First-principles data

Compound; Space group; System; Method; Remark; Electronic density of states near the Fermi level (within about 0.2 eV) [states/eV per atom]; Orientationally averaged unscreened plasma frequency [eV]; Directionally averaged resistivity–mean free path product [10⁻¹⁶ Ω m²]
rhombohedral Sb; #166; -1% equibiaxial strain in (10-10); PBE; doubtful; 0.091; 2.205; 84.40